First-principles data

compound; symmetry; theory; Voigt–Reuss–Hill shear modulus [GPa]; VRH Young's modulus [GPa]; C11 [GPa]; C12 [GPa]; C13 [GPa]; C33 [GPa]
trigonal BaSi2; P-3m1; PET-OMAD-S (machine-learned potential); 33.72; 83.19; 106.2; 36.07; 32.98; 65.39